Calculated properties

Formula & System & Theory & Remark & Gibbs energy of reaction at 25 °C [kJ/mol] \\
\hline
the aqueous reaction H2O2 + Ge(OH)3(NHGeF3) → GeF3(OOH) + Ge(OH)3(NH2) & undissociated molecules at 1 mol/L in pure water, no explicit solvent & DLPNO-CCSD(T)/CBS//B3LYP-D4 plus ωB97M-V/SMD solvation & checked against only a few measurements & 29.0 \\